{"formula": "trigonal magnesium gallium tin oxide (MgGa2SnO6)", "sg": "P-3m1, #164", "xc": "rVV10", "compression modulus [GPa]": 91}